La₂Mg₅ (Ibam)
functional: r2SCAN meta-GGA
CIELAB lightness L*: 83
a* coordinate in CIELAB color space: 1
CIE 1976 b* coordinate: 2
C* value in CIELAB color space: 2

ErLi₂Se₄Sm (P2/m)
functional: r2SCAN shifted to the HSE06 gap
remark: 4f levels left out
calculated absorption onset relative to the band gap: 1.06 eV
optical absorption edge at 10 μm⁻¹ (direct transitions only): 3.42 eV
α_dir(589 nm): 0.00 per μm
ideal solar cell efficiency η (thickness L = 0.5 μm, direct absorption): 3.1 %

CrNi₂Pt₃ (Cmmm)
functional: r2SCAN meta-GGA
3d orbital population per Cr atom (occupied states): 4.9
centroid of the occupied Cr 3d PDOS (EF = 0): -2.24 eV
3d orbital population per Ni atom (occupied states): 8.7
centroid of the occupied Ni 3d PDOS (EF = 0): -1.97 eV
5d orbital population per Pt atom (occupied states): 9.0
centroid of the occupied Pt 5d PDOS (EF = 0): -3.86 eV

MnRh₆Sn (P4/mmm)
functional: r2SCAN meta-GGA
formation enthalpy: -0.23 eV per atom